Simulation summary

- Er₃Cu₄Ge₄ in Immm, no. 71: r2SCAN meta-GGA (remark: 4f moments left out) net magnetic moment 0.00 μB/atom
- Zn₅OS₄ in I4̄m2, no. 119: r2SCAN meta-GGA net magnetic moment 0.00 μB/atom